Computed values

With transition-state theory on ωB97M-V//r²SCAN+rVV10, we obtain for the reaction C8H18O3P* + H2O → OctPO3H2 + OH* at a full inhibitor layer of octylphosphonic acid (bound by OctPO3H2 + OH* → PC8H18O3* + H2O; 4.1 per nm²) on a-SiO2 with a surface OH coverage of 4.1 per nm² (1.45 nm² cell, gas at 10 Pa) (remark: r2SCAN+rVV10 missed its lab check on layers' densities and losses; a higher saddle may lie on the way; no saddle was found; one patch of a glass that a learned potential made; the reference surface relaxed to a lower form; the slab has a lower form) a log10 of the fraction of impinging molecules that react at 250 °C of -7.2. Calculations on the reaction Mo(NMe2)4 → Mo(NMe2)3* + NMe2* (Mo(NMe2)4 = tetrakis(dimethylamido)molybdenum) on a-HfO2 with a surface OH coverage of 6.7 per nm² (1.19 nm² cell) with optB88-vdW//r²SCAN+rVV10 (remark: not checked against measurements; one patch of a glass that a learned potential made; other bonds change too) yield an annealed-surface reaction energy, separated reactants to adsorbed products of -0.32 eV. With r²SCAN+rVV10, we obtain for tricarbonyl(trimethylenemethane)ruthenium adsorbed on a full inhibitor layer of (dimethylamino)trimethylsilane (bound by SiMe3(NMe2) → SiC5H14N* + ½ H2; 1.9 per nm²) on clean copper (110) surface (1.08 nm² cell) a shortest distance from the molecule's O to the surface's Cu of 3.18 Å, a z(Ru, precursor) − z(top heavy atom, undisturbed layer) of 1.1 Å and a Bader charge of the adsorbate of -0.04 e. With rev-vdW-DF2//r²SCAN+rVV10, we obtain for the reaction GaCl3 → GaCl2* + Cl* at a full inhibitor layer of butanethiol (bound by BuSH → C4H9S* + ½ H2; 5.6 per nm²), less one molecule per cell, on TiN (100), bare (1.78 nm² cell) (remark: not checked against measurements; from a constrained structure, not a true saddle; other bonds change too; the reference layer relaxed to a lower form; the top may be a constrained point on the way into the layer) a transition-state energy referenced to the reactants at infinite separation of 0.16 eV and an inhibitor-induced shift in transition-state energy (inhibited minus uninhibited surface, each at its best site) of 2.96 eV. With transition-state theory on rev-vdW-DF2//r²SCAN+rVV10, we obtain for the reaction [C6H5O]* + Hf(NMe2)4 → NMe2* + [C6H5O]Hf(NMe2)3* (Hf(NMe2)4 = tetrakis(dimethylamido)hafnium) at a full inhibitor layer of phenol (bound by phenol → C6H5O* + ½ H2; 2.5 per nm²) on clean ruthenium (0001) surface (1.57 nm² cell, gas at 10 Pa) (remark: not checked against measurements; an unconfirmed saddle; with estimated vibrations) a log10 of the rate constant from the adsorbed state in s⁻¹ at 250 °C of -5.7. With transition-state theory on r²SCAN+rVV10, we obtain for the reaction Zr(NMe2)4 → C8H23N4Zr* + H* (by C-H scission; Zr(NMe2)4 = tetrakis(dimethylamido)zirconium) at a full inhibitor layer of aniline (bound by aniline → C6H6N* + ½ H2; 2.7 per nm²) on clean tungsten (110) surface (1.48 nm² cell, gas at 10 Pa) (remark: not checked against measurements; an unconfirmed saddle; with estimated vibrations) a log10 of the prefactor of the reaction from the adsorbed state in s⁻¹ at 250 °C of 8.0 and a log10 of the rate constant from the adsorbed state in s⁻¹ at 250 °C of -0.9.